First-principles data

| Crystal | Case | Functional | Remark | Adsorption energy penalty vs. the clean surface (positive = weaker binding) [eV] |
|---|---|---|---|---|
| additional H adatom on Mo(321) already carrying 7.8 H atoms/nm² | periodic surface cell of 1.67 square nanometres | RPBE//rev-vdW-DF2 | the same calculation in rev-vdW-DF2 missed its lab check on clean surfaces; the clean surface's cell may differ in width | 0.14 |